| Formula | Symmetry | System | Theory | Remark | Result |
|---|---|---|---|---|---|
| cubic copper | No. 225 | Si adatom on the (111) surface, hcp-hollow adsorption of Si midway between close-packed steps (type B, triangular microfacet), 3-fold coordinated by terrace Cu, Si–Si spacing 7.6 Å in the step direction, unreconstructed vicinal (332) with 11.7 Å terraces | GGA-PBEsol | not checked against measurements | energy relative to the most stable terrace site 0.04 eV |
| polar Pca2_1 Hf0.5Zr0.5O2(001) slab between the Ti faces of two TiN(111) electrodes shorted together | - | 8 cation planes thick, ordered alloy, rock-salt TiN strained to fit the film, abrupt single-domain model, polarization counted from cubic fluorite, with 1 O removed for each outermost cation at its top interface, polarized toward the top interface | spin-polarized r2SCAN+rVV10 on geometries relaxed without spin | the same calculation in HSE06 missed its lab check; a band edge is near the Fermi level in r2SCAN+rVV10, so carriers may spill into the film; electrons in the film probably pin an interface's barrier | electron barrier Φ_e at the interface with positive bound polarization charge 0.13 eV |
| the reaction CH2C(O)CHCCH* → CH2C(O)CHCC* + H* on Al-terminated NiAl(100) | - | - | r2SCAN+rVV10//rev-vdW-DF2 | not checked against measurements | reaction energy for separately adsorbed reactants and products 0.33 eV |
| wurtzite gallium nitride | - | K substituting for Ga (K_Ga), charge +1, spin 3/2, about Cs symmetry, nucleus: Ga with 4 N at 1.95 Å, 2.79 Å from the atom with the most spin | r2SCAN on HSE06 geometries | a state with opposed spins is lower; the ground state is unsure | ⁶⁹Ga quadrupolar coupling constant C_Q -1.07 MHz; spin-up minus spin-down electron count in the atom's Voronoi cell -0.004 electrons |
| La,Ta co-doped antipolar orthorhombic Pbca Hf0.5Zr0.5O2 with 6.25% La and 6.25% Ta on the cation sites | - | on a (001) polar-phase template at 0% epitaxial strain, in its own energetically favored orientation, one Hf14Zr14La2Ta2O64 quasirandom configuration | r2SCAN+rVV10 | - | cell volume normalised by the number of cation sites 33.81 Å3; average in-plane normal stress, (σ_1 + σ_2)/2, tension positive -0.2 GPa |
| amorphous In-Ga-Zn oxide (In:Ga:Zn = 1:3:6) | - | Zn atom (bonded to 4 O; 3.68 Å from the defect) (the higher in coupling of 2 such) at an O vacancy with one H 4.2 Å away (charge -1; as H on metal; the missing O was bonded to 1 Ga and 3 Zn; the metals nearest to the vacant site are Zn at 1.4 Å, Zn at 1.4 Å, Zn at 1.6 Å, Zn at 3.4 Å and Zn at 3.4 Å) | HSE06 on r2SCAN geometries | such values missed their lab check; a learned potential made the glass; metals trap two of the electrons, and in HSE06 such forms are almost never as stable as charge +1 | ⁶⁷Zn NMR quadrupolar coupling parameter C_Q 33.6 MHz |
| otherwise H-covered Ge(001)-2×1 | - | reaction SiH2Cl2(g) → SiH2Cl* + Cl* (dissociative adsorption; SiH2Cl goes to the Ge atom and Cl to the Sn atom) at neighbouring atoms of two dimers in one row (bare Ge and bare Sn), 2.56 nm² cell | RPBE//r2SCAN+rVV10 | r2SCAN+rVV10 missed its lab check on barriers | energy barrier measured from the adsorbed state 0.41 eV; TS energy vs. separated reactants 0.79 eV; activation energy for the back reaction 1.45 eV; ΔE‡_overall, largest rise from any state to a subsequent one 0.79 eV |
| Si(100)-(2×1):Cl with Cl–Si–Si–Cl dimers | - | Zn atom (in CH3Zn; bonded to C, and to Cl of the surface) of reacted ZnMe2 (split into CH3ClZn (with Cl from the slab, with no bond to the surface) and CH3 (on Si)), coverage = 0.85/nm2 | HSE06 ΔSCF on r2SCAN+rVV10 geometries | not checked against measurements; other products may be lower | core-level Zn 2p3/2 binding-energy shift (relative to Zn bonded to 2 C in gaseous ZnMe2) -0.13 eV |
| the reactant complex of the gas-phase abstraction CoCl2 + SiCl3 → CoCl + SiCl4 | - | triplet | PW6B95-D3(BJ)//ωB97X-D3(BJ) | not checked against measurements | enthalpy minus the summed enthalpies of the isolated reactants, all at 298 K -113.0 kJ/mol |
| cubic magnesium oxide | No. 225 | Fe_i diffusion, path: the lowest for long-range travel, charge +2 | GGA-PBEsol | not checked against measurements | migration barrier E_m 0.30 eV |
| amorphous In-Ga-Zn oxide (In:Ga:Zn = 2:3:1) | - | O atom (neighbours Ga at 1.80 Å (which has 4 O), In at 2.08 Å (5 O), In at 2.12 Å (6 O); 4.0 Å from the defect) at an O vacancy holding two H (charge 0; as two H on metals; the missing O was bonded to 1 In and 2 Ga; nearest metals In at 1.9 Å, Ga at 2.0 Å, Ga at 2.5 Å, Ga at 3.2 Å and Ga at 3.6 Å) | r²SCAN | such values missed their lab check; a learned potential made the glass; includes a lasting rearrangement of the glass | NQCC C_Q for ¹⁷O 4.57 MHz; asymmetry parameter η of the electric field gradient tensor 0.24 |
| α-Al2O3 | R-3c | As on O's site | DD-RSH-CAM | an unsure finite-size correction; the carriers may be the host's own; a charge may not be stable; the host's gap may be too wide; this method missed its lab check | trap level E_t − E_v (6+/5+) 0.41 eV; trap depth E_c − E_t (6+/5+) 9.58 eV |